Crystal	Case	Theory	Remark	Result
O-covered Ir(111) (0.25 ML, fcc sites, 2×2)	surface O atom (bonded to Ir, and to Ta of the adsorbate; 0.7 Å above the adsorbate-free surface's top heavy atom) beside intact adsorbed TaF5, adsorption density 0.98 nm⁻²	RPBE ΔSCF on r²SCAN+rVV10 geometries	its lab check passed, but had no case like this; a bond of the surface opens	BE(O 1s) relative to the Fermi edge with single-line experimental calibration 529.24 eV
hydroxylated rutile SnO₂(110) (OH_t 4.7 nm⁻², OH_br 4.7 nm⁻²)	surface O atom (bonded to H and Sn, and to Sn of the adsorbate; donating an H bond to O; 0.1 Å above the adsorbate-free surface's top heavy atom) beside the adsorbed product of the step (O)2Sn(NMe2)2* + H2O → (O)2Sn(NMe2)(OH)* + HNMe2 (earlier: Sn(NMe2)4 binds at O-H and loses NMe2 as HNMe2, then the grafted group loses NMe2 as HNMe2 to another O-H), adsorption density 0.78 nm⁻²	PBEsol ΔSCF on r²SCAN+rVV10 geometries	its lab check passed, but had no case like this; one NMe2 had taken a further hydrogen beforehand, which the equation doesn't show; the product may have lower forms	O 1s core ionization energy (relative to the vacuum level of the surface with no adsorbate, calibrated using one experimental peak) 536.98 eV; O 1s core-level shift with respect to the substrate line 1.04 eV
clean (1̄11)-oriented monoclinic ZrO₂ surface	surface O atom (bonded to 2 Zr, and to Al of the adsorbate; level with the adsorbate-free surface's top heavy atom) beside intact adsorbed AlEt3, adsorption density 0.75 nm⁻²	PBEsol ΔSCF on r²SCAN+rVV10 geometries	its lab check passed, but had no case like this	O 1s core ionization energy (relative to the vacuum level of the surface with no adsorbate, calibrated using one experimental peak) 535.06 eV; O 1s core-level shift with respect to the substrate line -0.28 eV
hydroxylated (0001) slab of hexagonal La₂O₃ (OH coverage: 10.0 nm⁻²)	surface O atom (bonded to H and 3 La, and to Zr of the adsorbate; donating an H bond to O; 0.1 Å below the adsorbate-free surface's top heavy atom) beside the adsorbed product of the step O-Zr(NMe2)3* + H2O → O-Zr(NMe2)2(OH)* + HNMe2 (earlier: Zr(NMe2)4 binds at O-H and loses NMe2 as HNMe2), adsorption density 0.83 nm⁻²	PBEsol ΔSCF on r²SCAN+rVV10 geometries	its lab check passed, but had no case like this; one of several forms of this termination; the surface is metastable, as it has a lower form; the product may have lower forms; a little less sure, as it converged slowly	O 1s core ionization energy (relative to the vacuum level of the surface with no adsorbate, calibrated using one experimental peak) 534.14 eV
Ge(100)(2×1) with 0.5 ML OH and 0.5 ML H paired on each dimer, with OH confined to one side of the row	surface O atom (bonded to Ge, and to W of the adsorbate; level with the adsorbate-free surface's top heavy atom) beside the adsorbed product of the step O-H* + WF6 → O-WF5* + HF, adsorption density 0.78 nm⁻²	HSE06 ΔSCF on r²SCAN+rVV10 geometries	its lab check passed, but had no case like this; the product may have lower forms; less sure, as electrons probably drifted into a level that the hole pulls down	O 1s core ionization energy (relative to the vacuum level of the surface with no adsorbate, calibrated using one experimental peak) 536.52 eV
(2×2)-O/Ru(0001) (0.25 ML, hcp hollow)	surface O atom (bonded to 3 Ru, and to Hf of the adsorbate; 0.1 Å above the adsorbate-free surface's top heavy atom) beside intact adsorbed Hf(NEtMe)4, adsorption density 0.57 nm⁻²	RPBE ΔSCF on r²SCAN+rVV10 geometries	its lab check passed, but had no case like this	BE(O 1s) relative to the Fermi edge with single-line experimental calibration 530.81 eV
amorphous HfO₂ with a surface OH density of 6.7 nm⁻²	surface O atom (bonded to 2 Hf, and to Ta of the adsorbate; 1.0 Å below the adsorbate-free surface's top heavy atom) beside the adsorbed product of the step O-H* + Ta(NtBu)(NEt2)3 → O-Ta(NtBu)(NEt2)2* + HNEt2, adsorption density 0.84 nm⁻²	HSE06 ΔSCF on r²SCAN+rVV10 geometries	its lab check passed, but had no case like this; one small patch, and a learned potential made the glass; the product may have lower forms	O 1s core ionization energy (relative to the vacuum level of the surface with no adsorbate, calibrated using one experimental peak) 534.61 eV; O 1s core-level shift with respect to the substrate line 0.26 eV
α-cristobalite SiO2(101) with 4.9 single silanols per nm²	surface O atom (bonded to Si, and to Sb of the adsorbate; 0.3 Å below the adsorbate-free surface's top heavy atom) beside the adsorbed product of the step O-H* + Sb(OEt)3 → O-Sb(OEt)2* + EtOH, coverage 0.61 per nm²	PBEsol ΔSCF on r²SCAN+rVV10 geometries	its lab check passed, but had no case like this; the product may have lower forms; less sure, as electrons probably drifted into a level that the hole pulls down	O 1s core ionization energy (relative to the vacuum level of the surface with no adsorbate, calibrated using one experimental peak) 537.05 eV; O 1s core-level shift with respect to the substrate line -0.89 eV
hydroxylated anatase TiO₂(001) surface (4.7 terminal OH/nm²)	O atom (in CH3O3S; bonded to S, and to Ti of the surface; one of 2 alike) of reacted MeSO3H (split into CH3O3S (on Ti) and H (on O)), adsorption density 0.78 nm⁻²	r²SCAN ΔSCF on r²SCAN+rVV10 geometries	its lab check passed, but had no case like this; the real surface's full reconstruction is left out; other products may be lower	O 1s core ionization energy (relative to the vacuum level of the surface with no adsorbate, calibrated using one experimental peak) 537.70 eV; O 1s core-level shift with respect to the substrate line 2.05 eV; O 1s XPS shift due to initial-state effects, measured from the substrate's own peak 0.45 eV; screening component of the substrate-referenced oxygen 1s binding-energy shift 1.60 eV
bare Mo(110)	O atom (bonded to C and Si) of intact adsorbed SiPh(OMe)3, coverage 0.65 per nm²	PBEsol ΔSCF on r²SCAN+rVV10 geometries	its lab check passed, but had no case like this; the hole is probably overscreened in this small cell; a charge-transfer final state, so the main line may lie higher	BE(O 1s) relative to the Fermi edge with single-line experimental calibration 533.19 eV
amorphous Ta₂O₅ with a surface OH density of 4.7 nm⁻²	surface O atom (bonded to 2 Ta, and to Ti of the adsorbate; 2.6 Å below the adsorbate-free surface's top heavy atom) beside the adsorbed product of the step O-Ti(OiPr)3* + H2O → O-Ti(OH)(OiPr)2* + iPrOH (earlier: Ti(OiPr)4 binds at O-H and loses OiPr as iPrOH), adsorption density 0.79 nm⁻²	PBEsol ΔSCF on r²SCAN+rVV10 geometries	its lab check passed, but had no case like this; one small patch, and a learned potential made the glass; the surface is metastable, as it has a lower form; the product may have lower forms	O 1s core ionization energy (relative to the vacuum level of the surface with no adsorbate, calibrated using one experimental peak) 535.55 eV; O 1s core-level shift with respect to the substrate line 0.21 eV
hydroxylated wurtzite ZnO(0001) (5.6 bridging OH/nm²)	O atom (in ClHOSn; bonded to H and Sn, and to Zn of the surface; donating an H bond to O) of the adsorbed product of the step O-SnCl3* + H2O → O-SnCl2(OH)* + HCl (earlier: SnCl4 binds at O-H and loses Cl as HCl), adsorption density 0.92 nm⁻²	r²SCAN ΔSCF on r²SCAN+rVV10 geometries	its lab check passed, but had no case like this; the slab has an unscreened polarization field; the slab's own field lowers the top's lines by roughly 0.2 eV against the substrate's; the product may have lower forms	O 1s core ionization energy (relative to the vacuum level of the surface with no adsorbate, calibrated using one experimental peak) 534.44 eV; O 1s core-level shift with respect to the substrate line 1.16 eV; O 1s XPS shift due to initial-state effects, measured from the substrate's own peak 0.23 eV
bare Si₀.₅Ge₀.₅(100) slab with surface dimers buckled in a p(2 × 2) pattern	O atom (bonded to O, and to Si of the surface) of intact adsorbed O3, adsorption density 0.82 nm⁻²	PBEsol ΔSCF on r²SCAN+rVV10 geometries	one random arrangement of the alloy; at best metastable, as a reacted form is lower; less sure, as electrons probably drifted into a level that the hole pulls down	O 1s core ionization energy (relative to the vacuum level of the surface with no adsorbate, calibrated using one experimental peak) 536.07 eV
AlN(0001), with OH on three in four of the top Al atoms and H2O on the rest	surface O atom (bonded to H and Al; accepting an H bond from O; level with the adsorbate-free surface's top heavy atom) beside intact adsorbed AlCl3, coverage 1.00 per nm²	r²SCAN ΔSCF on r²SCAN+rVV10 geometries	its lab check passed, but had no case like this; the slab has an unscreened polarization field; the surface is metastable, as it has a lower form; the slab's own field lowers the top's lines by roughly 0.55 eV against the substrate's; a bond of the surface opens	O 1s core ionization energy (relative to the vacuum level of the surface with no adsorbate, calibrated using one experimental peak) 536.38 eV
TiSi₂(001) (Strukturbericht C54, clean surface)	O atom (bonded to 2 Si and Ti of the surface) of reacted SO2 (split into 2 × O (on Si and Ti) and S (on Si and Ti)), adsorption density 0.64 nm⁻²	r²SCAN ΔSCF on r²SCAN+rVV10 geometries	its lab check passed, but had no case like this; the thin slab distorts; the surface is metastable, as it has a lower form; other products may be lower	BE(O 1s) relative to the Fermi edge with single-line experimental calibration 531.34 eV
adsorbate-free In₂O₃(111) in the bixbyite structure	surface O atom (bonded to H and 3 In; 0.1 Å above the adsorbate-free surface's top heavy atom) beside reacted HF (split into F (on In) and H (on O)), adsorption density 0.56 nm⁻²	r²SCAN ΔSCF on r²SCAN+rVV10 geometries	its lab check passed, but had no case like this; other products may be lower	O 1s core ionization energy (relative to the vacuum level of the surface with no adsorbate, calibrated using one experimental peak) 537.12 eV; O 1s core-level shift with respect to the substrate line 2.18 eV; O 1s XPS shift due to initial-state effects, measured from the substrate's own peak 1.00 eV; screening component of the substrate-referenced oxygen 1s binding-energy shift 1.18 eV
amorphous InGaZnO₄ with a surface OH density of 6.9 nm⁻²	surface O atom (bonded to Ga, and to Ti of the adsorbate; 0.5 Å below the adsorbate-free surface's top heavy atom) beside the adsorbed product of the step O-Ti(OiPr)3* + H2O → O-Ti(OH)(OiPr)2* + iPrOH (earlier: Ti(OiPr)4 binds at O-H and loses OiPr as iPrOH), adsorption density 0.86 nm⁻²	r²SCAN ΔSCF on r²SCAN+rVV10 geometries	its lab check passed, but had no case like this; one small patch, and a learned potential made the glass; the surface is metastable, as it has a lower form; the product may have lower forms	O 1s core ionization energy (relative to the vacuum level of the surface with no adsorbate, calibrated using one experimental peak) 535.15 eV; O 1s core-level shift with respect to the substrate line 0.60 eV; O 1s XPS shift due to initial-state effects, measured from the substrate's own peak 0.36 eV; screening component of the substrate-referenced oxygen 1s binding-energy shift 0.24 eV
W(110)/a-HfO₂/W(110) stack with 6.2 extra O atoms per nm²	O atom (bonded to 4 Hf at 2.08 to 2.50 Å; 2.6 Å from the defect's centre; 3.7 Å into the amorphous HfO2 from the electrode's outer plane) at interstitial O (1.4 Å outside the electrode's outer plane) in a stack	PBEsol ΔSCF on r²SCAN geometries	atoms' shifts narrowly missed their lab check; one small model of the interface; the stack has a lower, rebuilt form; the oxide's binding energies are probably too high	O 1s XPS peak position in binding energy (EF = 0, calibrated to one measured peak) 531.55 eV
Al2O3 on Ga-terminated GaSb(001)	mean line of the regular O atoms inside the amorphous Al2O3 in a stack	r²SCAN ΔSCF on HSE06 geometries	one small model of the interface	O 1s core-level energy below the GaSb valence band maximum, with one-point calibration to experiment 532.11 eV
Mo(110)/a-Al₂O₃/Mo(110) stack with 6.2 extra O atoms per nm²	added O atom (bonded to 1 Al at 1.86 Å and 3 Mo at 2.08 to 2.19 Å; 1.1 Å outside the electrode's outer plane) at interstitial O (1.1 Å outside the electrode's outer plane) in a stack	r²SCAN ΔSCF	atoms' shifts narrowly missed their lab check; one small model of the interface; the stack has a lower, rebuilt form; the oxide's binding energies are probably too high	O 1s XPS peak position in binding energy (EF = 0, calibrated to one measured peak) 530.68 eV
bare Cu2O(111)	surface O atom (bonded to 3 Cu, and to Si of the adsorbate; level with the adsorbate-free surface's top heavy atom) beside reacted SiH2Cl2 (split into ClH2Si (on Cu and O) and Cl (on Cu)), coverage 0.81 per nm²	PBEsol ΔSCF on r²SCAN+rVV10 geometries	its lab check passed, but had no case like this; another termination may be more stable; the surface is metastable, as it has a lower form; includes a rearrangement of the slab; other products may be lower	O 1s core ionization energy (relative to the vacuum level of the surface with no adsorbate, calibrated using one experimental peak) 537.34 eV; O 1s core-level shift with respect to the substrate line 1.33 eV
adsorbate-free Cu(110)	O atom (in C6H5CoO; bonded to C) of the adsorbed product of the step CoCp(CO)2 → Co(C5H5)(CO)* + CO*, adsorption density 0.93 nm⁻²	r²SCAN ΔSCF on r²SCAN+rVV10 geometries	its lab check passed, but had no case like this; the product may have lower forms	BE(O 1s) relative to the Fermi edge with single-line experimental calibration 531.20 eV
amorphous Al2O3 with 7.2 OH per nm²	surface O atom (bonded to 2 Al; 4.9 Å below the adsorbate-free surface's top heavy atom) beside reacted ZrCp(NMe2)3 (turned into C11H24N3Zr (with H from the slab, on O)), coverage 0.45 per nm²	HSE06 ΔSCF on r²SCAN+rVV10 geometries	its lab check passed, but had no case like this; one small patch, and a learned potential made the glass; the surface is metastable, as it has a lower form; other products may be lower	O 1s core ionization energy (relative to the vacuum level of the surface with no adsorbate, calibrated using one experimental peak) 534.53 eV; O 1s core-level shift with respect to the substrate line -1.46 eV
Si(111), with one OH on each top Si atom	surface O atom (bonded to H, and to In of the adsorbate; accepting 2 H bonds from O, donating an H bond to O; 1.3 Å above the adsorbate-free surface's top heavy atom) beside reacted InMe3 (split into C2H7InO (with OH from the slab, with no bond to the surface) and CH3 (on Si)), coverage 0.87 per nm²	PBEsol ΔSCF on r²SCAN+rVV10 geometries	its lab check passed, but had no case like this; an idealized termination; other products may be lower	O 1s core ionization energy (relative to the vacuum level of the surface with no adsorbate, calibrated using one experimental peak) 535.68 eV
GaN(0001) with 0.75 ML OH and 0.25 ML H₂O together capping every top Ga atom	surface O atom (bonded to H and Ga, and to Zn of the adsorbate; donating an H bond to O; level with the adsorbate-free surface's top heavy atom; one of 3 alike) beside the adsorbed product of the step O-H* + ZnEt2 → O-ZnEt* + C2H6, adsorption density 0.95 nm⁻²	PBEsol ΔSCF on r²SCAN+rVV10 geometries	its lab check passed, but had no case like this; the slab has an unscreened polarization field; the surface is metastable, as it has a lower form; the slab's own field lowers the top's lines by roughly 0.2 eV against the substrate's; the product may have lower forms	O 1s core ionization energy (relative to the vacuum level of the surface with no adsorbate, calibrated using one experimental peak) 536.25 eV
bare β-Ga2O3(010)	surface O atom (bonded to 2 Ga, and to Mo of the adsorbate; 0.2 Å below the adsorbate-free surface's top heavy atom) beside reacted MoF6 (split into F4Mo (on Ga and O) and 2 × F (on Ga)), coverage 0.73 per nm²	PBEsol ΔSCF on r²SCAN+rVV10 geometries	its lab check passed, but had no case like this; the surface is metastable, as it has a lower form; other products may be lower; less sure, as electrons probably drifted into a level that the hole pulls down	O 1s core ionization energy (relative to the vacuum level of the surface with no adsorbate, calibrated using one experimental peak) 537.68 eV; O 1s core-level shift with respect to the substrate line 1.25 eV
bare W(110)	O atom (in ClOW; bonded to W, and to W of the surface) of reacted WOCl4 (split into ClOW (on W) and 3 × Cl (on W)), coverage 0.88 per nm²	PBEsol ΔSCF on r²SCAN+rVV10 geometries	its lab check passed, but had no case like this; other products may be lower	BE(O 1s) relative to the Fermi edge with single-line experimental calibration 530.28 eV